Computed values

Ba2 Ga1 In1 O5 (Imma), F-on-O substitution, 8g site at (0.25, 0.01, 0.25) / r2SCAN with HSE06 band edges (remark: further charges may be stable) / transition level above valence band (+1/0) 2.89 eV
L10 PtCd / r²SCAN / field gradient Vzz (Pt) 16.5 ×10²¹ V/m² / field gradient's asymmetry (Pt) 0.00
Co2 Mn1 V1 (P4/mmm) / r2SCAN+SOC / magnetic anisotropy constant -0.0032 MJ/m³ / magnetic anisotropy energy -0.0002 meV per magnetic atom
Y5Co2Ir (I4/mcm), 193Ir Mössbauer spectrum / r²SCAN / quadrupole splitting (Ir) -3.00 mm/s / field gradient Vzz (Ir) -19.2 ×10²¹ V/m² / field gradient's asymmetry (Ir) 0.28
Ruddlesden-Popper Sr2HfO4, Hf antisite on the Sr site / r2SCAN with HSE06 band edges (remark: further charges may be stable; The perfect crystal gains by a distortion that a defect or a carrier set off in another calculation, so it is probably unstable at 0 K, and these numbers are for the undistorted form; From another starting structure this defect rearranged the whole cell, so a lower form exists, its energies are upper limits, and its levels may be wrong) / transition level above valence band (+2/+1) 4.37 eV / transition level below conduction band (+2/+1) 0.89 eV / transition level above valence band (+1/0) 4.41 eV / transition level below conduction band (+1/0) 0.86 eV
Ag1 Ba4 Sr3 (P4/mmm) / r²SCAN / magnetic moment 0.00 μB per atom
C1 Mg1 N2 (R-3m), 300 K / r²SCAN / lattice thermal conductivity 30 W/(m K) / isotopically pure lattice thermal conductivity 31 W/(m K) / lattice thermal conductivity in 100 nm grains 22 W/(m K) / lattice thermal diffusivity 12 mm²/s / heat capacity weighted anharmonic linewidth percent of frequency 1.1
Al3Sc(111) on Mo2C(101) / r2SCAN+rVV10 (remark: this method failed its lab check) / work of separation 3.31 J/m² / work of adhesion (at most twice the metal's surface energy) 3.03 J/m² / contact angle 0 degrees
C13H16AuCl3N2 (P-1) / r2SCAN+rVV10 / field gradient Vzz (Au) -61.9 ×10²¹ V/m² / field gradient's asymmetry (Au) 0.03 / quadrupole coupling size (Au) 819 MHz / highest NQR line (Au) 410 MHz
Mg1 Ni1 Pt2 (I4/mmm) / r2SCAN+SOC / magnetic anisotropy constant -5.93 MJ/m³ / magnetic anisotropy energy -2.1 meV per magnetic atom
Fe1 Ir1 Nb6 (Pm-3) / r²SCAN / Neel temperature 288 K / mean field temperature 505 K
Cs6Cl5 (C2/m) / r2SCAN+rVV10 shifted to the HSE06 gap / theoretical onset above band gap 0.19 eV / onset of direct absorption at 10 per μm 0.98 eV / direct absorption at 589 nm 6.7 per μm / efficiency of an ideal solar cell 0.5 μm thick by direct absorption 16.7 %